First-principles data

formula & case & functional & remark & result \\
\hline
bare Cu(111) & C atom (bonded to H and 2 O) of intact adsorbed HCOOH, coverage 1.14 per nm² & r2SCAN ΔSCF on r2SCAN+rVV10 geometries & - & Fermi-referenced C 1s XPS binding energy calibrated to a single measured peak 287.68 eV \\
free-standing (011) slab of polar orthorhombic (Pca21) Hf$_{0.5}$Zr$_{0.5}$O$_{2}$ with 8 cation layers & polarization along the c axis, alternating Hf/Zr layers, coverage of 2 H$_{2}$O per 37 Å² on each surface & r2SCAN+rVV10 & not checked against measurements; it may have no barrier to the lower form; sensitive to the arrangement of H; only metastable; the k-mesh can miss a band edge & ionization potential (IP) on the positive-polarization side 4.16 eV; ionisation potential at the negatively polarised face 6.30 eV; electron affinity χ of the positively poled surface 0.92 eV; electron affinity χ of the negatively poled surface 3.06 eV; calculated band gap (counting any surface states) 3.24 eV \\
methylated amorphous SiO2 (a model of SiOCH), with 2.8 Si-CH3 and 1.4 OH per nm² & (2,4-dimethylpentadienyl)(ethylcyclopentadienyl)ruthenium adsorbed on a full inhibitor layer of acetic acid (bound by AcOH + OH* → C2H3O2* + H2O; 0.7 per nm²), 1.45 nm² cell & rev-vdW-DF2//r2SCAN+rVV10 & not checked against measurements; one patch of a glass that a learned potential made; the slab may have a lower form & energy change on adsorption of the intact molecule (negative if bound) -0.62 eV \\
formation of cyclo[CH$_{2}$CH$_{2}$CHCHCH]* and H* from cyclo[CH$_{2}$CH$_{2}$CH$_{2}$CHCH]* on the CoSi$_{2}$(110) facet with Co/Si termination & - & harmonic transition-state theory on rev-vdW-DF2 & this method missed its lab check on barriers & log10 of the forward rate constant in s⁻¹ at 200 °C 5.5; log10 of the forward rate constant in s⁻¹ at 300 °C 6.8; log10 of the forward rate constant in s⁻¹ at 400 °C 7.8; log10 of the reverse rate coefficient in s⁻¹ per surface site at 300 °C, for unit coverages of the reacting species 10.3; log10 of the reactive sticking coefficient at 300 °C -0.2 \\
wurtzite GaN doped with 66.7% Sc on the cation sites & no applied stress, one SQS realization with cell contents Sc$_{32}$Ga$_{16}$N$_{48}$, uniformly poled (one domain) & r2SCAN+rVV10 & this method missed its lab check & piezoelectric strain coefficient d$_{33}$ 63.4 pm/V; piezoelectric strain coefficient d$_{31}$ -19.5 pm/V; piezoelectric strain coefficient d$_{15}$ -0.3 pm/V; effective piezoelectric coefficient d33,f of a clamped film along c 32.80 pm/V \\
non-crystalline InGaZnO$_{4}$ & O atom (of a hydroxyl; neighbours Ga at 1.92 Å (which has 5 O), Ga at 2.06 Å (5 O); H at 0.979 Å; 0.98 Å from the defect) at interstitial H (charge -1; as a hydroxyl; nearest metals Ga at 2.4 Å, Ga at 2.6 Å, Zn at 2.9 Å, In at 2.9 Å and Zn at 3.0 Å) & LAK on r2SCAN geometries & such values missed their lab check; a learned potential made the glass; it may ionize in a larger cell; metals trap two of the electrons, and in HSE06 such forms are almost never as stable as charge +1; includes a lasting rearrangement of the glass & ¹⁷O quadrupole coupling constant (C_Q) 7.04 MHz; electric field gradient asymmetry parameter 0.81 \\
the reaction SiH2Cl2* → SiH2Cl* + Cl* on Si-terminated C54-TiSi2(111) precovered with 8.8 Si per nm² & 1.36 nm² cell & harmonic transition-state theory on rev-vdW-DF2 & this method missed its lab check on clean surfaces' barriers & log10 of the forward rate constant in s⁻¹ at 200 °C 3.6; log10 of the forward rate constant in s⁻¹ at 300 °C 5.1; log10 of the forward rate constant in s⁻¹ at 400 °C 6.1; log10 of the reverse rate coefficient in s⁻¹ per surface site at 300 °C, for unit coverages of the reacting species 1.6; log10 of the reactive sticking coefficient at 300 °C -7.7 \\
p(2×1)-O/Mo(110) (0.5 ML, threefold hollow) & surface Mo atom (bonded to 2 O and 10 Mo, and to Cl of the adsorbate; 1.1 Å below the adsorbate-free surface's top heavy atom) beside reacted SiMe3Cl (split into C3H9Si (on O) and Cl (on Mo)), adsorbed at an areal density of 0.89/nm² & r2SCAN on r2SCAN+rVV10 geometries & other products may be lower & ground-state q$_{Bader}$(Mo) 0.72 e; Bader charge on Mo in the core-hole state, including the charge of the hole 0.26 e \\